First-principles data

According to optB88-vdW, ZrPtS3Te (P3m1, No. 156) has a ΔHf of -1.0 eV/atom.
According to DFT-r2SCAN, In4Al2PSb5 (P3m1, No. 156) (remark: without LO-TO splitting) has a highest optical phonon frequency at Γ of 336 1/cm.
At the DFT-PBEsol level, Fr2Na3I3Cl2 (Cm, No. 8) shows a calculated density of 4.263 g/cm3, a nearest-neighbor distance averaged over all atoms of 3.046 angstrom, an a-axis lattice constant of 16.25 angstrom, a cell length b of 4.856 angstrom, a c lattice constant of 11.54 angstrom and a β (conventional cell) of 124.3 °.
At the DFT-PBEsol level, VNi2Ag (P4/mmm, No. 123) shows a Debye temperature (elastic) of 370.1 K.